Calculated properties

Within HSE06 on r2SCAN+rVV10 geometries, the 180° polarization domain wall on (10-10) in wurtzite-structure GaN (zigzag-oriented inversion boundary, IDB* structure) (remark: not checked against measurements) is found to have an areal energy density of the domain wall of 310.8 mJ/m² and an areal energy barrier for rigid domain-wall motion by one step of 552.0 mJ/m².
Within r²SCAN, the 180° domain wall on (010) in polar orthorhombic (Pca21) Hf0.5Zr0.5O2 (with the tetragonal pattern reversed and the polar layers shifted by half a cell, cations ordered in planes that alternate along c, at +2% biaxial strain across the polar axis) (remark: not checked against measurements; the cell's two walls differ) is found to have an areal energy density of the domain wall of 333.8 mJ/m² and a coherent domain-wall motion barrier per step, with O kept in its cation tetrahedron of 167.6 mJ/m².
the (010) 180° domain wall in orthorhombic Pca21 HfO2 (with the tetragonal pattern reversed and the polar layers shifted by half a cell, strained across the polar axis by 0% along a and -1.5% along b) was studied in r²SCAN (remark: not checked against measurements), where its areal energy density of the domain wall equals 432.1 mJ/m² and its polarization change across the domain wall, O staying in its cation tetrahedron equals 109.1 μC/cm².
Within GGA-PBEsol, the 90° H-T (head-to-tail) DW with wall plane (011) in ZrO2 (Pca2_1, No. 29) (a twin that exchanges b and c, by the operation (a,c,b)) (remark: not checked against measurements) is found to have an areal energy density of the domain wall of 253.4 mJ/m², a coherent domain-wall motion barrier per step, with O kept in its cation tetrahedron of 8.5 mJ/m² and a polarization change across the domain wall, O staying in its cation tetrahedron of 77.1 μC/cm².